NbWSi3C5 in #156
functional: BEEF-vdW
density of states within about 0.4 eV of the Fermi level: 0.306 states/eV per atom

SrMg5 in #191, Mg-site Pb (6-fold site), x_Pb = 6.67%
functional: SCAN
density of states within about 0.4 eV of the Fermi level: 0.480 states/eV per atom

Ca3Mg3In8 in C2/m, neutral Ca interstitial, 28-atom cell
functional: r2SCAN+SOC
density of states within about 0.4 eV of the Fermi level: 0.361 states/eV per atom

Sr3Zn2Sn4 in #12, Sn-site Sb (3-fold site), substitution level 1/12
functional: r2SCAN
density of states within about 0.4 eV of the Fermi level: 0.264 states/eV per atom